Simulation summary

| Formula | Space group | Method | E − E(Cm) [meV per atom] |
|---|---|---|---|
| ZnMgO₂ | #166 | rigid-ion Morse (force field) | -95.40 |
| tetradymite-type Bi₂SeTe₂ | #166 | PBE+D3(BJ) | -93.54 |